reaction MoCp2* → Mo(cyclo[CCHCHCHCH])(Cp)* + H* on Mo(110) / optB88-vdW//rev-vdW-DF2 (remark: the same calculation in rev-vdW-DF2 missed its lab check) / reaction barrier measured from the adsorbed reactant: 0.88 eV
Si3N4 on Si(001), N atom (bonded to 1 H at 1.02 Å and 3 Si at 1.79 to 1.88 Å; bonded to the added H; 2.0 Å into the amorphous Si3N4 from the interface) at interstitial H (charge +1; 1.5 Å into the amorphous Si3N4 from the interface) in a stack / HSE06 (remark: one small model of the interface) / ground-state intrinsic atomic orbital (IAO) charge on the nitrogen atom: -0.95 e
aqueous Sc(OH)₂(H₂O)-NHSc(OH)₂(H₂O) + HCl reaction (Sc–N cleavage, ScN cluster model), reactants plus 3 explicit H2O, preformed etchant complex conc. 1 M, incoming group attaches to the metal first / LC-ωPBE-D3(BJ)/SMD//B3LYP-D4 (remark: this method missed its lab check; includes the metal's uptake of water; the metal may hold too few waters; forms with a further bridge, which can be much lower, were left out) / ΔG of the reactant complex vs. separated reactants (25 °C): -117.1 kJ mol⁻¹ / activation free energy from the separated reactants to the first transition state (Sc–Cl bond formation) at 25 °C: -71.7 kJ mol⁻¹ / Gibbs free energy of the intermediate (bond intact, new non-water ligand on the metal) relative to the separated reactants at 25 °C: -117.2 kJ mol⁻¹ / free energy of the second transition state (Sc–N bond breaking and hydrogen transfer) with respect to the isolated reactants at 25 °C: -55.7 kJ mol⁻¹ / ΔG of the product complex vs. separated reactants (25 °C): -148.7 kJ mol⁻¹
bare Ru(0001), bis(ethylcyclopentadienyl)ruthenium adsorbed on a full inhibitor layer of (dimethylamino)trimethylsilane (bound by SiMe3(NMe2) → SiC5H14N* + ½ H2; 1.9 per nm²), 1.57 nm² cell / transition-state theory on r²SCAN+rVV10 (remark: not checked against measurements; with estimated vibrations) / 150 °C rate constant for desorption as the intact molecule, as log10(k/s⁻¹): 12.0
parallel bilayer of Bi2Se3 on InSe sliding from AbbA BcAbC to AbbA CaBcA stacking, stacking written from the bottom layer up, anion sites capitalized, lattice mismatch fully accommodated by strain / LDA (remark: not checked against measurements; the LDA lacks long-range dispersion) / interlayer binding energy (in AbbA CaBcA stacking): 12.66 meV/Å²
H-covered Ge(001)-2×1, with its top layer of Si, band of the Si-H stretch of SiH2 bonded to two Ge (4 modes per cell) at the reacting site before the step H* + H* → H2(g) (with both atoms from the first of two neighbouring top atoms that aren't dimerised (SiH-H and SiH-H); each site atom also has an outer H), 2.6 nm² supercell / rev-vdW-DF2 (remark: not checked against measurements) / surface-normal component of the infrared intensity per cell: 31 km/mol
amorphous In-Ga-Zn-O (In:Ga:Zn = 2:1:2), Zn atom (with a share of the trapped electrons; neighbours O at 1.95, 2.00 and 2.09 Å; nearest metal Zn at 2.50 Å; 1.59 Å from the defect) at an O vacancy (charge 0; the missing O was bonded to 1 In, 1 Ga and 2 Zn; nearest metals Zn at 1.6 Å, Ga at 1.8 Å, Zn at 1.8 Å, In at 2.9 Å and Zn at 3.4 Å) / LAK on r²SCAN geometries (remark: such values missed their lab check; a learned potential made the glass) / ⁶⁷Zn quadrupole coupling C_Q (eQV_zz/h): 15.3 MHz / EFG tensor asymmetry: 0.50
gas-phase ligand exchange Mo(CH2CHCH2)Cp(CO)2 + AlCl3 → MoCpCl(CO)2 + Al(CH2CHCH2)Cl2 / transition-state theory with Eckart tunneling on PBE0-D3(BJ)//ωB97X-D3(BJ) (remark: not checked against measurements; in ωB97M-V at 300 °C it's limited by the products' separation, so only an upper bound) / log10 of the high-pressure-limit rate constant (cm³ molecule⁻¹ s⁻¹) at 100 °C: -29.1 / log10 of the high-pressure-limit rate constant (cm³ molecule⁻¹ s⁻¹) at 200 °C: -24.5 / log10 of the high-pressure-limit rate constant (cm³ molecule⁻¹ s⁻¹) at 300 °C: -21.5 / log10 of the high-pressure-limit rate constant (cm³ molecule⁻¹ s⁻¹) at 400 °C: -19.3
pristine Cu(111), (cyclopentadienyl)tris(dimethylamido)hafnium adsorbed on a full inhibitor layer of butylphosphonic acid (bound by BuPO3H2 → PC4H10O3* + ½ H2; 5.4 per nm²), 1.48 nm² supercell, gas pressure 10 Pa / transition-state theory on r²SCAN+rVV10 (remark: not checked against measurements; with estimated vibrations) / log10 of the equilibrium fractional coverage of the molecular (non-dissociated) precursor state at 250 °C, ignoring its reactions: -10.5
the aqueous reaction CH3C(O)OOH + GeHF2(GeH3) → CH3COOH + GeHF2(OGeH3), undissociated molecules at 1 mol/L in pure water, no explicit solvent / ωB97M-V/SMD//B3LYP-D4 (remark: checked against only a few measurements) / ΔG_rxn at 25 °C: -370.1 kJ mol⁻¹ / reaction electronic energy: -376.0 kJ mol⁻¹
amorphous SiO2 with 4.1 OH per nm², bis(acetylacetonato)dicarbonylruthenium adsorbed on a full inhibitor layer of acetic acid (bound by AcOH + OH* → C2H3O2* + H2O; 3.4 per nm²), 1.45 nm² cell / HSE06-D3(BJ)//r²SCAN+rVV10 (remark: not checked against measurements; crowded by its periodic images; one patch of a glass that a learned potential made; the slab has a lower form) / non-dissociative adsorption energy (negative if bound): -1.06 eV
Si-Ge bond-breaking step in wet etching of SiGe (modeled by the SiH(OH)₂-GeH₃ cluster) by liquid water, associative mechanism, in pure water, 3 extra water molecules treated explicitly / LC-ωPBE-D3(BJ)/SMD//B3LYP-D4 (remark: this method missed its lab check; the change with temperature is unreliable; a lower path may exist; ωB97M-V's barriers for Ge and SiGe are far above those from measured etch rates) / log₁₀(k_TST/s⁻¹) per bond (pure H₂O, 80 °C): -1.9 / log₁₀(k_TST/s⁻¹) per bond (pure H₂O, 160 °C): -0.4
NH₃* → NH₂* + H* on acac-precovered Rh(111) (1.9 acac/nm²), 1.57 nm² cell, acac: acetylacetonate / RPBE//rev-vdW-DF2 (remark: not checked against measurements) / reaction energy for separately adsorbed reactants and products: 0.39 eV
transition state in the aqueous oxidation of the Si-Si bond of SiH2(SiH3)-SiH3 (a cluster model of silicon) by H2O2 with HCl, 3 further explicit waters, etchant at 1 mol/L, its parts already together, one-step oxidation; at this point: 2 Si-O bonds form, Si-Si breaks, O-O breaks and H transfer / B3LYP-D4/C-PCM / Si–Si(leaving group) distance: 2.447 Å / magnitude of the imaginary frequency ν‡: 617 cm-1 / r(Si–O, forming): 2.641 Å / entering group–reaction centre–leaving group angle: 48 °
N-transfer step from adsorbed NBN to the Ir(211) surface, NBN* → BN* + N* / harmonic transition-state theory on RPBE//rev-vdW-DF2 (remark: the barrier may be too low, as DFT didn't follow the whole path) / log10 k_fwd (s⁻¹) at 200 °C: 7.5 / log10 k_fwd (s⁻¹) at 300 °C: 8.5 / log10 k_fwd (s⁻¹) at 400 °C: 9.1 / log10 of the reverse rate constant in s⁻¹ at 300 °C, per site at unit coverages: -2.1
the gas-phase dissociation TaHCl3⁻ → TaCl3⁻ + H / ωB97M-V//ωB97X-D3(BJ) (remark: not checked against measurements; a ground state's spin is unsure) / energy of dissociation at 0 K: 3.24 eV
the reaction Ti(N(CH3)2)3Cp(g) + 3 SiH3Cl(g) → TiSi2(s) + SiHCl3(g) + 3 CH3NCH2(g) + 5/2 C2H4(g) + 3 H2(g) / ωB97M(2) with measured sublimation enthalpies and rev-vdW-DF2's formation energy of the solid (remark: the same calculation in ωB97M-V missed its lab check) / enthalpy of reaction at 298 K: 3.16 eV
amorphous InGaZnO4, O atom (of those within 4 Å) whose 1s level changes most at an O vacancy (charge 0) / LAK on r²SCAN geometries (remark: such values missed their lab check; a learned potential made the glass; some sites may ionize in a larger cell; some sites include a lasting rearrangement of the glass) / 6-site mean of the magnitude of C_Q = eQV_zz/h for O-17 bound to 2 In and 1 Ga: 3.91 MHz / size of the quadrupole coupling C_Q of ¹⁷O (mean over the 8 sites where it's bonded to 2 In, 1 Ga and 1 Zn): 2.93 MHz / 3-site mean of the magnitude of C_Q = eQV_zz/h for O-17 bound to 2 In and 2 Zn: 2.51 MHz / 3-site mean of the magnitude of C_Q = eQV_zz/h for O-17 bound to 3 In and 1 Ga: 2.50 MHz / 4-site mean of the magnitude of C_Q = eQV_zz/h for O-17 bound to 1 In and 2 Ga: 4.80 MHz / size of the quadrupole coupling C_Q of ¹⁷O (mean over the 7 sites where it's bonded to 1 In, 1 Ga and 1 Zn): 4.43 MHz
substrate-free 1L 2H-MoTe₂ with one Ni adatom / r²SCAN+rVV10 / stable charge state at midgap Fermi level: 0.00 e
SiHF-Si bond cleavage on model Si(100) (edge of a Si10 cage, H caps, etching species: HF, solvent: water), with 3 extra explicit water molecules and 1 M etchant, via an associative route / ωB97M-V/SMD//B3LYP-D4 (remark: this method missed its lab check; in ωB97M-V/SMD it lies below a neighboring minimum, so is no barrier from that side) / first transition-state free energy with respect to infinitely separated reactants (silicon–fluorine bond formation and hydrogen transfer, 25 °C): 25.7 kJ mol⁻¹ / TS3 free energy referenced to the free reactants (H transfer, 25 °C): 58.3 kJ mol⁻¹
gas-phase dissociation Ti(NEtMe)3⁻ → Ti(NEtMe)2⁻ + NEtMe / ωB97M-V//ωB97X-D3(BJ) (remark: not checked against measurements; spin-contaminated) / energy of dissociation at 0 K: 3.33 eV
HfC in Fm3̄m, #225, copper diffusion by exchange with a vacancy, substitutional on the C site, paired with V_C / optB86b-vdW on r²SCAN geometries (remark: the same calculation in r2SCAN missed its lab check) / extrinsic diffusion activation energy (fixed vacancy concentration): 3.31 eV
the second transition state in the aqueous cleavage of the Ta-O bond of TaO(OH)2-OTaO(OH)2 (a cluster model of Ta2O5) by NH2OH (by its O), 3 further explicit waters, etchant at 1 mol/L, a path on which the metal first binds the new group; at this point: H transfer / ωB97M-V/SMD//B3LYP-D4 / Wiberg bond index of the Ta–O bond to the leaving group: 0.62 / intrinsic atomic orbital partial charge on the central tantalum atom: 1.99 e / IAO charge on the leaving O: -0.82 e
(111)-oriented polar orthorhombic Hf₀.₅Zr₀.₅O₂ (space group Pca2_1) between short-circuited (0001)-oriented ruthenium electrodes, 6 cation planes thick, ordered alloy, hcp Ru strained to fit the film, abrupt single-domain model, polarization counted from cubic fluorite, with Al in place of all the outermost cations and 1/2 O removed for each outermost cation at its top interface, polarized toward the top interface / PBEsol with a finer k-mesh on r²SCAN+rVV10 geometries (remark: the same calculation in HSE06 missed its lab check) / electron Schottky barrier height with polarization pointing away from the interface: 1.54 eV / Φn (P pointing toward the interface): 1.55 eV / depth of the valence-band maximum below the electrode Fermi level (P away from the interface): 2.51 eV / Φp (P pointing toward the interface): 2.50 eV
HfZrO₄ in P2₁, #4, phosphorus interstitial defect, alloy with an ordered atomic arrangement / HSE06 (remark: the guest may have taken a host atom's site) / shortest P–Hf separation, defect charge -3: 2.38 Å
β-Si₃N₄(0001) substrate with 6.0 OH sites/nm² and 6.0 NH sites/nm², ordered monolayer of the silanetriol C12H12O3Si (O-H* + R-Si(OH)3 → O-Si(OH)2R* + H2O, R = biphenyl-4-yl) / BEEF-vdW on rev-vdW-DF2 geometries (remark: not checked against measurements; the silanes aren't cross-linked; a small difference, which magnifies errors) / incremental reaction energy per added molecule (2.00 → 4.00 nm⁻², negative if exothermic): 0.2 eV
D011 Al₃Ni / PBEsol + Boltzmann transport (remark: the same calculation in r2SCAN missed its lab check) / electron-phonon resistivity at 295 K along [100]: 13.7 uOhm cm / phonon-limited electrical resistivity along b at 295 K: 10.8 uOhm cm / electron-phonon resistivity at 295 K along [001]: 13.8 uOhm cm / direction-averaged phonon-limited resistivity at 295 K: 12.6 uOhm cm
polar orthorhombic (Pca21) Hf₀.₅Zr₀.₅O₂ with N on 9.38% of the anion sites and compensating vacancies on 4.69% of the O sites, σ = 0, single SQS configuration, Hf₁₆Zr₁₆O₅₅N₆ / LDA (remark: the polar phase is strongly distorted; a more distorted form of the stress-free polar phase is lower) / average low-frequency dielectric constant at constant strain: 26.4 / clamped static relative permittivity along a (long axis): 22.3 / εb at fixed strain (static): 26.1 / clamped static relative permittivity along the polar axis c: 30.6
LiRhAl₂ in Fm3̄m, #225 / GGA-PBEsol (remark: not checked against measurements) / ρλ at constant λ: 8.32 ×10⁻¹⁶ Ω m²
rock-salt ZrC in Fm-3m, r2SCAN structure / HSE06 + Boltzmann transport with a constant mean free path (remark: not checked against measurements) / orbital MR (B ⊥ I, Bλ = 100 T nm, three-axis average): 1.4 % / orbital MR (B ⊥ I, Bλ = 1000 T nm, three-axis average): 65 % / ordinary (orbital) longitudinal magnetoresistance averaged over three axes at a field–mean-free-path product of 100 T nm: 0.10 % / ordinary (orbital) longitudinal magnetoresistance averaged over three axes at a field–mean-free-path product of 1000 T nm: 1.8 %
Si₀.₅Ge₀.₅(100)-(2×1) surface, each dimer atom capped by one H, etch step (*Ge)2Ge(OH)2 + H2O(g) → (*Ge)Ge(OH)3 + *GeH (H2O breaking the Ge-Ge back bond; once the site has reacted with 1 H2O), surface unit cell of 1.22 nm² / HSE06-D3(BJ)//r²SCAN+rVV10 (remark: r2SCAN+rVV10 missed its lab check on barriers; one random arrangement of the alloy) / E(TS) − E(adsorbed state): 1.68 eV / saddle-point energy relative to the separated reactants: 1.21 eV / reverse activation energy: 0.91 eV
2H-MoSe₂ in P6₃/mmc, #194, bromine at the selenium position / HSE06 (remark: this method missed its lab check) / highest thermodynamically stable charge state: 1 e